Crystal; Space group; Theory; Remark; Result
La2Zn7Al; P-4m2; r2SCAN meta-GGA; -; "PDOS(EF) of lanthanum 5d orbitals per eV per atom of La 1.46; PDOS(EF) of lanthanum 4f orbitals per eV per atom of La 0.096; PDOS(EF) of zinc 3d orbitals per eV per atom of Zn 0.013; PDOS(EF) of aluminum 3p orbitals per eV per atom of Al 0.39"
C17H17N3O4; P1; r²SCAN+rVV10; -; "energy above the convex hull 166 meV atom⁻¹; cohesive energy 5.05 eV atom⁻¹; mass density 1.52 g cm⁻³"
Y3Ni2Ga4; C2/m; r2SCAN meta-GGA; -; "Y 4d orbital occupancy per atom 2.1; band center ε_4d − EF of occupied Y states -2.35 eV; Ni 3d orbital occupancy per atom 8.9; band center ε_3d − EF of occupied Ni states -1.66 eV; Ga 4s orbital occupancy per atom 1.1; band center ε_4s − EF of occupied Ga states -6.60 eV"
Ag2NiFeF7; Imma; r²SCAN+U; -; "rate of change of the band gap with pressure -37.0 meV/GPa; calculated V(dE_g/dV) 3.13 eV; calculated direct band gap deformation potential ∂Eg,dir/∂ln V 3.29 eV; normalized volume derivative of the magnetic moment, (V/M)(dM/dV) 0.05; bulk modulus 84.5 GPa"
C14H12FeN2O6; C2/c; r²SCAN+rVV10; -; "energy above the convex hull 247 meV atom⁻¹; cohesive energy 5.14 eV atom⁻¹; mass density 1.81 g cm⁻³"
Y2Pd3AuSi4; P-4m2; r2SCAN meta-GGA; -; "imaginary part of the interband dielectric function at 3 eV 11; imaginary part of the interband dielectric function at 5 eV 7.4"
LuYO3; P63/mmc; r2SCAN meta-GGA; -; "elastic stiffness C11 260 GPa; elastic stiffness C12 145 GPa; elastic stiffness C13 89.8 GPa; elastic stiffness C33 220 GPa; elastic stiffness C44 72.0 GPa"
La8GeSb3Te4; R-3m; r²SCAN+rVV10; -; incompressibility 58 GPa
MgRh2Al; P4/mmm; r2SCAN meta-GGA; -; "EFG Vzz (Mg) 0.21 ×10²¹ V/m²; EFG asymmetry (Mg) 0.00; magnitude of e²qQ/h at the Mg site 0.996 MHz; highest nuclear quadrupole resonance frequency of magnesium 0.299 MHz; EFG Vzz (Rh) 0.56 ×10²¹ V/m²; EFG asymmetry (Rh) 0.00"
MnCr3P6Te2O24; P1; r²SCAN+U; -; "Te 5s orbital occupancy per atom 1.7; occupied Te 5s band centre relative to the VBM -10.55 eV; Te 5p orbital occupancy per atom 2.0; occupied Te 5p band centre relative to the VBM -5.28 eV; O 2p orbital occupancy per atom 5.0; occupied O 2p band centre relative to the VBM -4.20 eV"
Ca2BeGe2O7; P-421m; r2SCAN meta-GGA; -; "Ge 4s orbital occupancy per atom 0.6; occupied Ge 4s band centre relative to the VBM -6.55 eV; Ge 4p orbital occupancy per atom 1.0; occupied Ge 4p band centre relative to the VBM -3.63 eV; O 2p orbital occupancy per atom 5.1; occupied O 2p band centre relative to the VBM -1.96 eV"
BaRhPt2In4; R-3m; r2SCAN meta-GGA; -; "EFG Vzz (Ba) 1.43 ×10²¹ V/m²; EFG asymmetry (Ba) 0.00; magnitude of e²qQ/h at the Ba site 8.18 MHz; highest nuclear quadrupole resonance frequency of barium 4.09 MHz; EFG Vzz (Rh) -0.59 ×10²¹ V/m²; EFG asymmetry (Rh) 0.00"
SrCaZn4; F-43m; r2SCAN meta-GGA; -; "ε1 at 633 nm -15; Im(ε) at 633 nm 7.8"
ZrTe; P-6m2; r2SCAN meta-GGA; -; "PDOS(EF) of zirconium 4d orbitals per eV per atom of Zr 0.24; PDOS(EF) of tellurium 5s orbitals per eV per atom of Te 0.00; PDOS(EF) of tellurium 5p orbitals per eV per atom of Te 0.003"
Ba2MgGa2P4; C2/m; r2SCAN meta-GGA; -; "elastic stiffness C11 77.4 GPa; elastic stiffness C12 24.1 GPa; elastic stiffness C13 32.1 GPa; elastic stiffness C22 130 GPa; elastic stiffness C23 29.1 GPa; elastic stiffness C33 112 GPa"
Pa2Se5; C2/c; r²SCAN+rVV10; -; "energy above the convex hull 0.0 meV atom⁻¹; cohesive energy 5.39 eV atom⁻¹; mass density 8.17 g cm⁻³; formation energy per atom including spin-orbit coupling -1.512 eV atom⁻¹"
PS2; P21; r²SCAN+rVV10 shifted to the HSE06 gap; -; "n(589 nm) at 5° from the a axis 2.73; RI at 589 nm (along b) 2.77; RI at 589 nm (close to the ab-plane normal) 2.85"
Sn3Sb; P4/mmm; r²SCAN+rVV10; -; incompressibility 58 GPa
Zr3GeTe3; I4132; r²SCAN+rVV10; metallic, and in good metals electrons carry most of the heat; "bulk modulus divided by modulus of rigidity 1.49; longitudinal speed of sound 4.40 km/s; transverse sound velocity 2.62 km/s; average elastic wave velocity vm 2.90 km/s; θ_Debye 293 K; amorphous limit of the lattice thermal conductivity 0.62 W/(m K)"
YPdB4; I4/mmm; r2SCAN meta-GGA; -; "Y 4d orbital occupancy per atom 1.8; band center ε_4d − EF of occupied Y states -3.83 eV; Pd 4d orbital occupancy per atom 8.9; band center ε_4d − EF of occupied Pd states -4.38 eV; B 2p orbital occupancy per atom 2.5; band center ε_2p − EF of occupied B states -4.99 eV"
NaTlCd2Cl6; C2/c; r²SCAN+rVV10; -; occupied Cl 3p band centre relative to the VBM -1.49 eV
La3ONTe2; Pnma; HSE06 hybrid DFT; -; calculated electronic band gap 2.01 eV
BaSrZnGe; F-43m; r2SCAN meta-GGA; -; incompressibility 32 GPa
Nd4Sb3; I-43d; r²SCAN+rVV10; -; enthalpy of formation -1.27 eV atom⁻¹